DFT results

compound & space group & system & functional & remark & result \\
\hline
VMoSi$_{4}$ & No. 67 & - & LDA & - & D(E) averaged from about 0.4 eV below to about 0.4 eV above E$_{F}$ 0.310 states/eV per atom \\
4Hb-TaS$_{2}$ & No. 194 & Sb-on-S substitution (site 1 of 2), 1-in-24 replacement & HSE06+D3(BJ) & - & D(E) averaged from about 0.4 eV below to about 0.4 eV above E$_{F}$ 0.392 states/eV per atom \\
MgRu4FeGa2 & P4/mmm & - & r²SCAN & not the ground state & D(E) averaged from about 0.4 eV below to about 0.4 eV above E$_{F}$ 0.787 states/eV per atom; spin polarisation of the electronic states near the Fermi level 20.67 %; maximum site-projected spin moment 2.767 μB \\
HfTa$_{4}$Nb$_{2}$C$_{7}$ & No. 12 & neutral C vacancy (next to 2 Hf, 1 Nb and 3 Ta), 28-atom supercell & LDA & - & D(E) averaged from about 0.4 eV below to about 0.4 eV above E$_{F}$ 0.337 states/eV per atom \\
L21 Co$_{2}$FeAl & - & Ag-on-Co substitution, 25% Ag doping & HSE06 & - & D(E) averaged from about 0.4 eV below to about 0.4 eV above E$_{F}$ 0.194 states/eV per atom; spin polarisation of the electronic states near the Fermi level 11.02 %; net spin magnetisation per cell 11.64 μB; maximum site-projected spin moment 3.439 μB \\
Ca$_{2}$NiSn$_{2}$ & No. 12 & neutral Ni-on-Sn antisite defect (9-fold site), 30-atom supercell & BLYP & - & D(E) averaged from about 0.4 eV below to about 0.4 eV above E$_{F}$ 0.587 states/eV per atom \\
Pt$_{2}$CuAl & No. 123 & In-on-Cu substitution, 1-in-8 replacement & r²SCAN & - & D(E) averaged from about 0.4 eV below to about 0.4 eV above E$_{F}$ 0.213 states/eV per atom \\
EuPdP & No. 194 & Cl-on-P substitution, 1-in-8 replacement & PBEsol & - & D(E) averaged from about 0.4 eV below to about 0.4 eV above E$_{F}$ 2.520 states/eV per atom; spin polarisation of the electronic states near the Fermi level 88.37 %; net spin magnetisation per cell 53.15 μB; maximum site-projected spin moment 6.657 μB \\
Ti6InBi & Pm-3 & neutral He interstitial, 32-atom cell & r²SCAN+D3(BJ)-ATM & - & D(E) averaged from about 0.4 eV below to about 0.4 eV above E$_{F}$ 1.341 states/eV per atom \\
V$_{3}$B$_{2}$ & No. 127 & Sn-on-vanadium substitution (12-fold site), 1-in-18 replacement & PBEsol & - & D(E) averaged from about 0.4 eV below to about 0.4 eV above E$_{F}$ 0.408 states/eV per atom \\
MgScNiCu & No. 216 & - & MGGAC & - & D(E) averaged from about 0.4 eV below to about 0.4 eV above E$_{F}$ 0.630 states/eV per atom \\
NbNiAl$_{2}$ & No. 123 & Cd-on-Al substitution, 1-in-16 replacement & WC & - & D(E) averaged from about 0.4 eV below to about 0.4 eV above E$_{F}$ 0.418 states/eV per atom \\